When LaYCu2O4 (P-3m1) is calculated with DFT-r2SCAN, the formation energy is -2.51 eV/atom.
We ran BEEF-vdW on CoCuSnBi (P3m1) (remark: doubtful: it includes the strain energy of another functional's geometry) and found that its formation energy is 0.13 eV/atom.
When β-OsP4 is calculated with DFT-PBEsol, the formation energy is -0.45 eV/atom.
When Rb2MgSnTe4 (I-42m) is calculated with DFT-r2SCAN, the formation energy is -0.93 eV/atom.
We ran DFT-r2SCAN on Ag2MnSiS4 (I-42m) and found that its formation energy is -0.65 eV/atom.
We ran PET-OMat-S (machine-learned potential) on ZrTi3V8N4 (I4mm) and found that its formation energy is -0.88 eV/atom.
We ran DFT-PBEsol on RbBi2Br7 (P-1) and found that its formation energy is -1.10 eV/atom.
When LiAlSnSe4 (Imma) is calculated with SCAN (remark: doubtful: it includes the strain energy of another functional's geometry), the formation energy is -0.82 eV/atom.
We ran r²SCAN+D4 on BiSbSe2Te (R3m) (remark: doubtful: it includes the strain energy of another functional's geometry) and found that its formation energy is -0.27 eV/atom.
We ran DFT (LDA) on wurtzite BP (P63mc) (remark: doubtful: it includes the strain energy of another functional's geometry) and found that its formation energy is -0.44 eV/atom. As measured, BP (phase not stated) has a formation enthalpy of -27.6 kcal/mol (298 K, crystalline, fluorine bomb calorimetry).
When Sc4Mo4B3C3 (P-1) is calculated with DFT (LDA) (remark: doubtful: it includes the strain energy of another functional's geometry), the formation energy is -0.35 eV/atom.
When HfTa2Si2 (P4/mbm) is calculated with DFT-HSE06, the formation energy is -0.75 eV/atom.
When V2MnSn3Si3 (C2) is calculated with BEEF-vdW (remark: doubtful: it includes the strain energy of another functional's geometry), the formation energy is 0.13 eV/atom.
We ran vdW-DF2 on Tl4InBr5 (I4/m) (remark: doubtful: it includes the strain energy of another functional's geometry) and found that its formation energy is -1.22 eV/atom.
We ran DFT (LDA) on Sc2Ni2Zn (Immm) (remark: doubtful: it includes the strain energy of another functional's geometry) and found that its formation energy is -0.52 eV/atom.
When Nb5Al (Cmmm) is calculated with PET-MAD-S 1.6 (machine-learned potential), the formation energy is -0.13 eV/atom.